Simulation summary

Crystal; Space group; Case; Functional; Remark; Result
SrAl2ZrO6; R32, rhombohedral; -; MACE-MPA-0+D3(BJ) (machine-learned potential); -; V/N 10.3 Å³ per atom
As2Sb2STe5; -; sheet; PBE; -; "mean distance to the closest neighbouring atom 2.817 Å; height difference Δz between the highest and lowest atoms 7.361 Å; a 4.139 Å; lattice parameter b 7.152 Å; mean bond length between the As site and its 6 nearest neighbours 2.920 Å"
PbHCl; P6_3/mmc, hexagonal; -; HSE03; -; calculated VBM–CBM gap 0.00 eV
GaSBr; Pmmn, orthorhombic; -; PBEsol; -; calculated VBM–CBM gap 1.37 eV
CsLiTa2O6; R3m, rhombohedral; -; MACE-MPA-0 (machine-learned potential); without LO-TO splitting; highest Γ-point phonon frequency 845 cm⁻¹
PbOS; P4/nmm, tetragonal; -; r2SCAN+rVV10; -; density of states N(E) averaged over approximately EF ± 0.2 eV 0.627 states/eV per atom
CdHgSTe; P3m1, trigonal; -1% biaxial strain in the (0001) plane; PBEsol; -; ε⊥ (normal to the (0001) plane) 0.817 %
Pb2MoWO8; I-4; -2% uniaxial strain along [110]; HSE06@PBE; -; calculated VBM–CBM gap 3.95 eV